Y2Pt3AuAl4 (space group P-4m2) was studied in r²SCAN, where its mean Bader basin volume V_Bader of Y equals 15.8 Å^3, its mean Bader basin volume V_Bader of Pt equals 33.1 Å^3, its mean Bader basin volume V_Bader of Au equals 26.7 Å^3 and its mean Bader basin volume V_Bader of Al equals 7.1 Å^3.
Within r²SCAN, Ba4YPd3O12 (space group R-3m) is found to have a mean Bader basin volume V_Bader of Ba of 23.4 Å^3, a mean Bader basin volume V_Bader of Y of 11.4 Å^3, a mean Bader basin volume V_Bader of Pd of 10.4 Å^3 and a mean Bader basin volume V_Bader of O of 13.2 Å^3.
Within r²SCAN, ScMg4 (space group I4/m) is found to have a mean Bader basin volume V_Bader of Sc of 21.4 Å^3 and a mean Bader basin volume V_Bader of Mg of 23.4 Å^3.
Within r²SCAN+U, Cs6Cr2O7 (space group P21/c) is found to have a mean Bader basin volume V_Bader of Cs of 34.3 Å^3, a mean Bader basin volume V_Bader of Cr of 8.4 Å^3 and a mean Bader basin volume V_Bader of O of 17.9 Å^3.